Sc2Nb3Si4 (Pnma) by r²SCAN => elastic constant (C11) 312 GPa, elastic constant (C12) 71.1 GPa, elastic constant (C13) 80.6 GPa, elastic constant (C22) 304 GPa, elastic constant (C23) 95.5 GPa, elastic constant (C33) 284 GPa
C7H8O2S (P-1) by r²SCAN+rVV10 => elastic constant (C45) 0.3 GPa, elastic constant (C46) 0.2 GPa, elastic constant (C56) 5.5 GPa
C10H12ClNO2 (P-1) by r²SCAN+rVV10 => elastic constant (C45) -1.8 GPa, elastic constant (C46) 1.1 GPa, elastic constant (C56) 0.7 GPa
Ge3NdNi (Cmmm) by r²SCAN => elastic constant (C44) 68.1 GPa, elastic constant (C55) 63.5 GPa, elastic constant (C66) 76.9 GPa
Sc3Te2Se2 (C2/m) by r²SCAN+rVV10 => elastic constant (C11) 84.7 GPa, elastic constant (C12) 37.8 GPa, elastic constant (C13) 31.9 GPa, elastic constant (C22) 103 GPa, elastic constant (C23) 22.0 GPa, elastic constant (C33) 97.7 GPa
Ti4FeRu3 (Pmmm) by r²SCAN => elastic constant (C11) 411 GPa, elastic constant (C12) 106 GPa, elastic constant (C13) 104 GPa, elastic constant (C22) 354 GPa, elastic constant (C23) 175 GPa, elastic constant (C33) 350 GPa
Cr2FeKO8 (C2/m) by r²SCAN+U => elastic constant (C46) 0.2 GPa
C10H10N6 (P-1) by r²SCAN+rVV10 => elastic constant (C45) 0.6 GPa, elastic constant (C46) -1.4 GPa, elastic constant (C56) -1.6 GPa
Ni3Pt4V2 (C2/m) by r²SCAN => elastic constant (C44) 147 GPa, elastic constant (C55) 97.9 GPa, elastic constant (C66) 149 GPa, elastic constant (C15) 30.7 GPa, elastic constant (C25) 6.5 GPa, elastic constant (C35) -43.5 GPa
EuAg2Si2 (I4/mmm) by r²SCAN => elastic constant (C11) 147 GPa, elastic constant (C12) 36.9 GPa, elastic constant (C13) 61.9 GPa, elastic constant (C33) 156 GPa, elastic constant (C44) 60.0 GPa, elastic constant (C66) 42.3 GPa
CoRh2Te4 (C2/m) by r²SCAN => elastic constant (C44) 56.3 GPa, elastic constant (C55) 43.8 GPa, elastic constant (C66) 30.5 GPa, elastic constant (C15) -14.4 GPa, elastic constant (C25) 5.1 GPa, elastic constant (C35) -3.2 GPa
Ba2F4O3W (Cc) by r²SCAN => elastic constant (C44) 29.4 GPa, elastic constant (C55) 37.6 GPa, elastic constant (C66) 33.4 GPa, elastic constant (C15) -17.3 GPa, elastic constant (C25) 2.8 GPa, elastic constant (C35) -15.0 GPa
AgBa4Ir3 (Pm) by r²SCAN => elastic constant (C11) 52.2 GPa, elastic constant (C12) 37.4 GPa, elastic constant (C13) 28.1 GPa, elastic constant (C22) 108 GPa, elastic constant (C23) 33.0 GPa, elastic constant (C33) 65.6 GPa
SmB3O6 (C2/c) by r²SCAN => elastic constant (C46) 58.0 GPa
N3SrZr2 (Immm) by r²SCAN => elastic constant (C11) 207 GPa, elastic constant (C12) 83.3 GPa, elastic constant (C13) 86.9 GPa, elastic constant (C22) 341 GPa, elastic constant (C23) 119 GPa, elastic constant (C33) 288 GPa
BiCrIn2S6 (P21/m) by r²SCAN+rVV10 => elastic constant (C44) 18.6 GPa, elastic constant (C55) 15.8 GPa, elastic constant (C66) 16.1 GPa, elastic constant (C15) -1.0 GPa, elastic constant (C25) 3.3 GPa, elastic constant (C35) 9.2 GPa